Q: What does harmonic transition-state theory on r2SCAN+rVV10//rev-vdW-DF2 give for the elementary step CH3CN* + O* → CH2CN* + OH* on W(110) (remark: the same calculation in rev-vdW-DF2 missed its lab check on barriers)?
A: The log10 of the forward rate constant in s⁻¹ (200 °C, per site at unit coverages) is -7.2, the log10 of the forward rate constant in s⁻¹ (300 °C, per site at unit coverages) is -3.7, the log10 of the forward rate constant in s⁻¹ (400 °C, per site at unit coverages) is -1.3 and the log10 of the backward rate constant in s⁻¹ (300 °C, per site at unit coverages) is 10.4.

Q: What does harmonic transition-state theory on RPBE//rev-vdW-DF2 give for SiH2I* → SiH2* + I* on Mo(110) (remark: the saddle is mainly another motion than the bond's breaking)?
A: The log10 of the forward rate constant in s⁻¹ (200 °C) is 6.9, the log10 of the forward rate constant in s⁻¹ (300 °C) is 7.9, the log10 of the forward rate constant in s⁻¹ (400 °C) is 8.5 and the log10 of the backward rate constant in s⁻¹ (300 °C, per site at unit coverages) is -3.2.

Task: estimate the harmonic transition-state theory on rev-vdW-DF2 result for CNH* dissociation to CN* and H* on NiSi(010) with mixed Ni/Si termination (indexed with b < a < c) (remark: this method missed its lab check on barriers).
Answer: log10 of the forward rate constant in s⁻¹ (200 °C) 5.5, log10 of the forward rate constant in s⁻¹ (300 °C) 6.9, log10 of the forward rate constant in s⁻¹ (400 °C) 7.8 and log10 of the backward rate constant in s⁻¹ (300 °C, per site at unit coverages) 4.4

Q: What does harmonic transition-state theory on RPBE//rev-vdW-DF2 give for the reaction TiNBr* → TiN* + Br* on N/Ti-terminated TiN(100)?
A: The log10 of the forward rate constant in s⁻¹ (200 °C) is 0.5, the log10 of the forward rate constant in s⁻¹ (300 °C) is 2.5, the log10 of the forward rate constant in s⁻¹ (400 °C) is 4.0 and the log10 of the backward rate constant in s⁻¹ (300 °C, per site at unit coverages) is 11.6.

Task: estimate the harmonic transition-state theory on rev-vdW-DF2 result for the reaction Ru(PhEt)(chd)* + O* → Ru(cyclo[C(CHCH3)CHCHCHCHCH])(chd)* + OH* on Ru(0001) precovered with 7.5 O per nm² (1.59 nm² cell, PhEt: ethylbenzene, chd: 1,3-cyclohexadiene) (remark: this method missed its lab check on clean surfaces' barriers; may be too fast, as any rise to the separated fragments isn't counted).
Answer: log10 of the forward rate constant in s⁻¹ (200 °C, per site at unit coverages) -1.9, log10 of the forward rate constant in s⁻¹ (300 °C, per site at unit coverages) 0.9 and log10 of the forward rate constant in s⁻¹ (400 °C, per site at unit coverages) 2.8

Task: estimate the harmonic transition-state theory on rev-vdW-DF2 result for the reaction Al(C2H5)3Br* → Al(C2H5)2Br* + C2H5* on Al-terminated Al3Ta(110) (remark: this method missed its lab check on barriers; only an estimate, as no saddle converged).
Answer: log10 of the forward rate constant in s⁻¹ (200 °C) 8.5, log10 of the forward rate constant in s⁻¹ (300 °C) 9.3, log10 of the forward rate constant in s⁻¹ (400 °C) 9.9 and log10 of the backward rate constant in s⁻¹ (300 °C, per site at unit coverages) 3.9

Q: What does harmonic transition-state theory on optB88-vdW//rev-vdW-DF2 give for the elementary step Me-amd_ads + CH3OH_ads → HMe-amd_ads + CH3O_ads on the (111) facet of Rh (HMe-amd: N,N'-dimethylacetamidine, Me-amd: N,N'-dimethylacetamidinate) (remark: the same calculation in rev-vdW-DF2 missed its lab check on barriers)?
A: The log10 of the forward rate constant in s⁻¹ (200 °C, per site at unit coverages) is 9.9, the log10 of the forward rate constant in s⁻¹ (300 °C, per site at unit coverages) is 9.9, the log10 of the forward rate constant in s⁻¹ (400 °C, per site at unit coverages) is 10.0 and the log10 of the backward rate constant in s⁻¹ (300 °C, per site at unit coverages) is 11.8.

Q: What does harmonic transition-state theory on optB88-vdW//rev-vdW-DF2 give for decomposition of adsorbed CHCNCH to adsorbed CHNC and adsorbed CH on the Ir(111) surface (remark: the same calculation in rev-vdW-DF2 missed its lab check on barriers)?
A: The log10 of the forward rate constant in s⁻¹ (200 °C) is 0.4, the log10 of the forward rate constant in s⁻¹ (300 °C) is 2.6, the log10 of the forward rate constant in s⁻¹ (400 °C) is 4.2 and the log10 of the backward rate constant in s⁻¹ (300 °C, per site at unit coverages) is 2.7.

Task: estimate the harmonic transition-state theory on RPBE//rev-vdW-DF2 result for the reaction AlH2(N(CH3)2)* → AlH(N(CH3)2)* + H* on Al/Sc-terminated Al3Sc(111).
Answer: log10 of the forward rate constant in s⁻¹ (200 °C) 11.3, log10 of the forward rate constant in s⁻¹ (300 °C) 11.7, log10 of the forward rate constant in s⁻¹ (400 °C) 12.0, log10 of the backward rate constant in s⁻¹ (300 °C, per site at unit coverages) 9.5 and log10 of the reaction probability per collision from the gas (300 °C) 0.0

Q: What does harmonic transition-state theory on RPBE//rev-vdW-DF2 give for the reaction Ti(CH3CH(CH2)CH3)I3* → TiI3* + CH3CH(CH2)CH3* on Al-terminated γ-TiAl(110)?
A: The log10 of the forward rate constant in s⁻¹ (200 °C) is 9.9, the log10 of the forward rate constant in s⁻¹ (300 °C) is 10.4, the log10 of the forward rate constant in s⁻¹ (400 °C) is 10.8 and the log10 of the backward rate constant in s⁻¹ (300 °C, per site at unit coverages) is 6.1.

Task: estimate the harmonic transition-state theory on optB88-vdW//rev-vdW-DF2 result for the transfer of one fluorine atom from adsorbed Al(N(CH3)2)F2 to the Al/Ir-terminated IrAl(110) surface leaving adsorbed Al(N(CH3)2)F (remark: the same calculation in rev-vdW-DF2 missed its lab check on barriers).
Answer: log10 of the forward rate constant in s⁻¹ (200 °C) 3.6, log10 of the forward rate constant in s⁻¹ (300 °C) 5.3, log10 of the forward rate constant in s⁻¹ (400 °C) 6.5, log10 of the backward rate constant in s⁻¹ (300 °C, per site at unit coverages) 10.8 and log10 of the reaction probability per collision from the gas (300 °C) 0.0

Q: What does harmonic transition-state theory on r2SCAN+rVV10//rev-vdW-DF2 give for CHNH2* dissociation into NH2* and CH* on the Hf/N-terminated HfN(100) surface (remark: the same calculation in rev-vdW-DF2 missed its lab check on barriers; the program warned about an electronic state)?
A: The log10 of the forward rate constant in s⁻¹ (200 °C) is 2.7, the log10 of the forward rate constant in s⁻¹ (300 °C) is 4.5, the log10 of the forward rate constant in s⁻¹ (400 °C) is 5.8 and the log10 of the backward rate constant in s⁻¹ (300 °C, per site at unit coverages) is -2.5.

Q: What does harmonic transition-state theory on r2SCAN+rVV10//rev-vdW-DF2 give for the reaction Al(CH3CH(CH2)CH3)3* → Al(CH3CH(CH2)CH3)2* + CH3CH(CH2)CH3* on Al/Ni-terminated NiAl(110) precovered with 3.0 (Cp) per nm² (supercell area of 1.64 nm²) (remark: the same calculation in rev-vdW-DF2 missed its lab check on clean surfaces' barriers; it may split as it lands; the barrier may be too high, as the path starts above the reactants' lowest state; the saddle has no imaginary mode on a rigid slab; may be too fast, as any rise to the separated fragments isn't counted)?
A: The log10 of the forward rate constant in s⁻¹ (200 °C) is -9.0, the log10 of the forward rate constant in s⁻¹ (300 °C) is -5.6 and the log10 of the forward rate constant in s⁻¹ (400 °C) is -3.2.

Q: What does harmonic transition-state theory on optB88-vdW//rev-vdW-DF2 give for CH2NH2(ads) → CHNH2(ads) + H(ads) on HfSi(210) (Si termination, b < c < a setting) (remark: the same calculation in rev-vdW-DF2 missed its lab check on barriers)?
A: The log10 of the forward rate constant in s⁻¹ (200 °C) is 5.4, the log10 of the forward rate constant in s⁻¹ (300 °C) is 6.7, the log10 of the forward rate constant in s⁻¹ (400 °C) is 7.6 and the log10 of the backward rate constant in s⁻¹ (300 °C, per site at unit coverages) is 4.5.

Q: What does harmonic transition-state theory on optB88-vdW//rev-vdW-DF2 give for *SiH2Br2 → *SiHBr2 + *H on t-WSi2(112) (tetragonal phase, Si-terminated) (remark: the same calculation in rev-vdW-DF2 missed its lab check on barriers)?
A: The log10 of the forward rate constant in s⁻¹ (200 °C) is 6.3, the log10 of the forward rate constant in s⁻¹ (300 °C) is 7.3, the log10 of the forward rate constant in s⁻¹ (400 °C) is 8.1, the log10 of the backward rate constant in s⁻¹ (300 °C, per site at unit coverages) is -3.5 and the log10 of the reaction probability per collision from the gas (300 °C) is -4.7.

Task: estimate the harmonic transition-state theory on rev-vdW-DF2 result for the reaction CH3C(CH2)C(CH3)CH3* → dmbd* + H* on Al-terminated RuAl(100) (dmbd: 2,3-dimethylbutadiene) (remark: this method missed its lab check on barriers).
Answer: log10 of the forward rate constant in s⁻¹ (200 °C) 1.8, log10 of the forward rate constant in s⁻¹ (300 °C) 3.7, log10 of the forward rate constant in s⁻¹ (400 °C) 5.0 and log10 of the backward rate constant in s⁻¹ (300 °C, per site at unit coverages) 2.3